compound; space group; functional; result
PtMg3Y; P2_1/m, No. 11; r2SCAN; "elastic constant C44 10.8 GPa; elastic constant C55 17.5 GPa; elastic constant C66 30.1 GPa; elastic constant C15 7.8 GPa; elastic constant C25 -3.4 GPa; elastic constant C35 -6.3 GPa"
AlAuNiTi; F-43m, No. 216; r2SCAN; "elastic constant C11 176 GPa; elastic constant C12 160 GPa; elastic constant C44 61.2 GPa"
Zn6Cu2Ir; P-3m1, No. 164; r2SCAN; "elastic constant C11 233 GPa; elastic constant C12 102 GPa; elastic constant C13 69.9 GPa; elastic constant C33 219 GPa; elastic constant C44 23.9 GPa; elastic constant C14 30.8 GPa"
C10H8Cl2N2S2Sn; C2/c, No. 15; r2SCAN+rVV10; elastic constant C46 -4.0 GPa